First-principles data

DFT-HSE06 predicts that Mg3STe2 (Imm2) has a cell parameter a of 7.545 Å, a cell length b of 13.17 Å, a cell length c of 4.370 Å, a mass per unit volume of 3.380 g/cm^3, a mean nearest-neighbor separation of 2.573 Å and an average distance d_avg from S to the 4 nearest atoms of 2.492 Å.

MACE-MPA-0+D3(BJ) (machine-learned potential) gives a neutral Br vacancy in a sheet of PtSe2Br2 (20-atom cell, from the pure elements) an energy of formation of 1.39 eV.

rVV10 gives a W-for-Mo substitution (W_Mo) in MoPt2Cu (P4/mmm) (1 in 8) (remark: doubtful: it includes the strain energy of another functional's geometry) a substitution energy E_sub of 0.10 eV.

DFT-r2SCAN predicts that Co2WSi2 (Fmmm) has a cell parameter a of 4.968 Å, a cell length b of 4.969 Å, a cell length c of 9.817 Å, a mass per unit volume of 9.810 g/cm^3, a mean nearest-neighbor separation of 2.298 Å and an average distance d_avg from Si to the 5 nearest atoms of 2.210 Å.

DFT-r2SCAN gives La4As2SbP (P4/mmm) a cell parameter a of 4.431 Å, a cell length c of 6.265 Å, a mass per unit volume of 5.793 g/cm^3, a mean nearest-neighbor separation of 3.132 Å, an average distance d_avg from Sb to the 6 nearest atoms of 3.133 Å and an average distance d_avg from P to the 6 nearest atoms of 3.133 Å.

HSE12s+SOC gives a (100)-oriented SrPt2InSb surface (P2_1/m) (9.4 Å film) a WF of 3.91 eV.

DFT-PBEsol predicts that a neutral vacant Al site (Va_Al) (site 3 of 3) in La2Au3GaAl4 (P-4m2) (30-atom cell, from the pure elements) (remark: doubtful) has an energy of formation of 1.68 eV.

DFT-r2SCAN predicts that a (110)-oriented Fe4Co3Pd surface (I4_1/amd) (8.1 Å film) has a WF of 4.80 eV.

rVV10 predicts that Ti3GaO6 (R3) (remark: doubtful: it includes the strain energy of another functional's geometry) has an alloy formation enthalpy from the R-3c parent compounds Ga2O3 and Ti2O3 of 63.56 meV per atom.

WC gives neutral antisite Cd on the Ga sublattice (Cd_Ga) in CdGa2SiO6 (P-3m1) (40-atom cell, from the pure elements) (remark: doubtful: it includes the strain energy of another functional's geometry) an energy of formation of 3.63 eV.

SevenNet-l3i5 (machine-learned potential) predicts that a (100)-oriented TlSe-type TlS surface (3.8 Å film) has a specific surface energy of 0.14 J m-2.

DFT-r2SCAN gives neutral antisite Te on the Pb sublattice (Te_Pb) (site 2 of 3) in Pb5SnTe6 (P2/m) (24-atom cell, from the pure elements) an energy of formation of 2.18 eV.

DFT-PBEsol gives NbOBrI2 (C2) a calculated max. energy gap near EF of 1.083 eV and a calculated energy of the lowest unoccupied state relative to the highest occupied state of 1.083 eV.

DFT-PBEsol predicts that Hf2CSn (R3m) has a volume per atom of 17.0 Å³/atom.

DFT-HSE06 predicts that a (10-11)-oriented LaY4 surface (R-3m) (9.2 Å film) has a WF of 2.99 eV.

DFT-HSE06 gives a (001)-oriented LaCrS3 surface (Pnma) (19.4 Å film) a specific surface energy of 0.77 J m-2.